Computed values

formula; space group; system; functional; result
ZrPd₂P₂; P3̄m1; neutral phosphorus on the palladium site (P(Pd)), 30-atom simulation cell, with respect to the elemental phases; r2SCAN meta-GGA; energy of formation 2.01 eV
La₂Rh₂In₃; C2/m; indium-site gallium (Ga(In)) (next to 2 In, 6 La and 4 Rh), Ga doping level: 8.33%; HISS; mean density of states in a window of roughly ±0.4 eV centred on EF 0.489 states/eV per atom